First-principles data

Calculations on neutral V_Zr (site 2 of 2) in ZrSe2 (zirconium(IV) selenide) (space group P63/mmc, #194) (36 atoms/cell) with r2SCAN+D3(BJ) yield an average outward displacement of the defect's nearest neighbors of -0.194 Å and a maximum displacement of a host atom from its unrelaxed position of 0.869 Å.
Calculations on ThCd2(11-20) (space group P6/mmm, #191) (12.5 Å thick film) with HISS (remark: doubtful: it includes the strain energy of another functional's geometry) yield a surface energy of 1.01 J m⁻².
Calculations on ordered Cd0.5Zn0.5S(100) (space group P-4m2, #115) (9.8 Å thick film) with HSE06 hybrid DFT yield a VBM depth below vacuum of 6.56 eV.
With r2SCAN meta-GGA, we obtain for P_O (site 2 of 3) in Ba2WO3F4 (space group Cc, #9) (sublattice concentration 1/12) a substitution energy E_sub of 6.51 eV.